compound & space group & theory & shear modulus (Hill average) [GPa] & Young's modulus (Hill average) [GPa] & elastic constant C11 [GPa] & elastic constant C12 [GPa] & elastic constant C13 [GPa] & elastic constant C33 [GPa] \\
\hline
θ-Ga$_2$Cu & - & PET-OMat-S (machine-learned potential) & 18.38 & 50.83 & 107.5 & 35.20 & 68.65 & 98.93 \\
CaHfO$_2$ & R3m & MACE-MPA-0 (machine-learned potential) & 18.13 & 50.12 & 149.9 & 132.6 & 19.83 & 82.97 \\